DFT results

crystal  space group  case  theory  remark  result
LaPt2B2C  I4/mmm  -  the Boltzmann equation for a metal (on r2SCAN's electron-phonon coupling, with PBEsol's spin-orbit correction)  -  electron MFP at 300 K (r²SCAN, incl. SOC correction if any) 4.8 nm; phonon contribution to the electrical resistivity at 300 K at the r2SCAN level, with any spin-orbit coupling (SOC) correction included 39.05 μΩ-cm; r2SCAN resistivity of a square wire of width 8 nm at 300 K, including any spin-orbit correction 51.4 μΩ-cm; Drude relaxation time at 300 K (r2SCAN, with any spin-orbit correction) 6.7 fs; resistivity anisotropy ρ_max/ρ_min 1.36; phonon-limited resistivity along the most conductive direction at 300 K 35.64 μΩ-cm
In2GeTe  I-42d  gap: HSE06, wavelength: 589, thickness: 500  r2SCAN with independent particles and HSE06's gap, where absorption reaches 1 per μm  -  absorption onset (α = 1 μm⁻¹) 0.51 eV
Hg2ZnSe3  Imm2  (100) surface  r2SCAN+rVV10  -  specific surface energy 0.36 J m⁻²
Dy(CN2)F  Cmcm  -  hybrid DFT (HSE06)  4f levels left out  calculated band-gap energy 4.06 eV
Na2InTi(PO4)3  Cc  -  DFT (r2SCAN)  -  cutoff MFP giving half of the total lattice thermal conductivity at 300 K by the BTE with the r2SCAN meta-GGA 10.0 nm; r2SCAN-BTE orientationally averaged lattice thermal conductivity at 300 K in the isotopically pure limit 1.11 W/(m K); relative weight of four-phonon processes in the scattering of heat-conducting phonons at 300 K (r2SCAN Boltzmann transport) 29.1 %
rhombohedral LaWN3  -  -  hybrid DFT (HSE06)  -  average volume per atom 12.8 A^3/atom
triclinic CaGe2O5  -  -  DFT (r2SCAN)  -  κL along a at 300 K (BTE, r2SCAN) 7.05 W/(m K); lattice thermal conductivity along the b axis at 300 K (BTE, r2SCAN) 7.28 W/(m K); κL,c(300 K) from DFT (r2SCAN) + phonon BTE 7.49 W/(m K); cutoff MFP giving half of the total lattice thermal conductivity at 300 K by the BTE with the r2SCAN meta-GGA 29.6 nm; r2SCAN-BTE orientationally averaged lattice thermal conductivity at 300 K in the isotopically pure limit 7.64 W/(m K); relative weight of four-phonon processes in the scattering of heat-conducting phonons at 300 K (r2SCAN Boltzmann transport) 5.8 %
312 MAX phase Ti3GeC2  -  -  DFT (r2SCAN)  -  signed spin polarisation of the current (majority +, minority −) 0.00 %; lowest plasma frequency ωp along any direction 4.03 eV; maximum directional plasma frequency ωp,max 4.37 eV; ρλ 15.6 10⁻¹⁶ Ω m²; resistivity times electron mean free path along the axis where the product is smallest 14.9 10⁻¹⁶ Ω m²; ρλ along the worst axis 17.0 10⁻¹⁶ Ω m²
ordered Ba1.5Sr0.5MgSi2O7  Cm  -  hybrid DFT (HSE06)  -  calculated band-gap energy 6.28 eV
Mg8V5O16  C2/m  gap: HSE06, wavelength: 365, period: 100, width: 30, height: 150  Meep, on r2SCAN+U with the gap of HSE06  -  WGP extinction ratio at 365 nm 0.9 dB; 365 nm transmittance as a wire-grid polarizer 93 %
SnTe5 (tin telluride)  P2/m  (110)-oriented surface  r2SCAN+rVV10  -  specific surface energy 0.35 J m⁻²
Ag2SnSeS2  Cmc21  (100)-oriented surface  r2SCAN+rVV10  -  ionization potential (IP) 5.63 eV